Simulation summary

Al2Be3Pd in P63/mmc was studied in DFT-PBEsol, where its bulk elastic modulus equals 134 GPa. Within r2SCAN+rVV10, scheelite-type ReNaO4 is found to have a bulk elastic modulus of 38 GPa. GaAs3 in R3m was studied in r2SCAN+rVV10, where its mean atomic volume equals 23.5 A^3/atom. Al3Sr in R-3m was studied in DFT-r2SCAN, where its width of the spectral range with hyperbolic behavior equals 0.00 eV, its CIELAB chroma equals 0.0, its perceptual lightness L* equals 85, its CIELAB a* equals 0.00, its CIELAB yellow-blue coordinate b* equals 0.0 and its minimum principal-axis plasma energy ħω_p,min equals 3.84 eV. Within DFT-r2SCAN, the (01-11) ScCuS2 surface in P3m1 (remark: may be polar) is found to have an E_surf of 0.55 J m-2. The (210) surface of Ca3Sc4O8 in P4332 was studied in DFT-r2SCAN, where its work function Φ equals 2.93 eV. Within DFT-PBEsol, TaAg2CsTe3Se in Ama2 is found to have a bulk elastic modulus of 18 GPa. Within DFT-r2SCAN, AuCsSi2Cl6 in Pa-3 is found to have a total magnetic moment per atom of 0.00 μ_B/atom.